DFT results

Q: What does r2SCAN+D3(BJ) give for a free-standing 2D crystal of Ti2Hf3Se10 (space group C2/m, No. 12) (2 layers)?
A: The cleavage energy Ecl is 0.4 J/m².

Task: estimate the r2SCAN+D3(BJ) result for a sheet of Ag2BrCl3 (space group Pm) (3 layers).
Answer: cleavage energy Ecl 0.3 J/m²

Q: What does r2SCAN+D3(BJ) give for a free-standing 2D crystal of SnZrHf2S8 (space group Pm, No. 6) (2 layers)?
A: The cleavage energy Ecl is 0.3 J/m².

Q: What does r2SCAN+rVV10 give for a free-standing 2D crystal of Mo2Nb2S3Se5 (space group Cm, No. 8) (2 layers)?
A: The cleavage energy Ecl is 0.4 J/m².

Q: What does r2SCAN+D3(BJ) give for a free-standing 2D crystal of SnVSe4 (space group C2/m, No. 12) (2 layers)?
A: The cleavage energy Ecl is 0.4 J/m².

Task: estimate the r2SCAN+D3(BJ) result for a sheet of NbW2Mo2S10 (space group Cm) (1 layer).
Answer: cleavage energy Ecl 0.5 J/m²

Q: What does r2SCAN+D3(BJ) give for a sheet of Ti3VTe8 (space group R-3m) (2 layers)?
A: The cleavage energy Ecl is 0.4 J/m².

Q: What does rVV10 give for a sheet of Mg2Al2S3Te2 (space group P-3m1) (2 layers)?
A: The cleavage energy Ecl is 0.3 J/m².